freestanding HfO2 membrane with (001) faces and 6 cation layers, derived from the polar oIII polymorph (Pca2_1), polar axis c, 1×2 cell, with 2 × (OH⁻ added on the positive face and H⁺ added on the negative face), doped with 2 N for O and 1 O vacancy per 52 Å² cell, dopants in the outermost cation layer at the polarization's negative face by r²SCAN+rVV10 (remark: not checked against measurements; sensitive to the arrangement of H; the k-mesh can miss a band edge) -> ionisation energy E_I on the P+ side 6.50 eV, IP on the negative side of the polarization 6.61 eV, χ (P⁺ surface) 2.61 eV, E_ea (negatively polarised face) 2.72 eV, calculated E_g (counting any surface states) 3.9 eV
M-phase (P21/c) ZrO2 (-111) film with 6 layers of metal ions and vacuum on both sides, Mg-doped in the first subsurface cation layer, 1 Mg on Zr sites and 1 oxygen vacancy per 44 Å², unpassivated by r²SCAN+rVV10 (remark: not checked against measurements; includes a move of the O vacancy to the surface; the k-mesh can miss a band edge) -> depth of the valence band maximum below the vacuum level of the face near the dopants 6.19 eV, ionization potential on the side away from the dopants 6.84 eV, E_vac − E_CBM at the surface near the dopants 2.29 eV, surface electron affinity on the side of the slab furthest from the dopant atoms 2.94 eV, calculated E_g (counting any surface states) 3.9 eV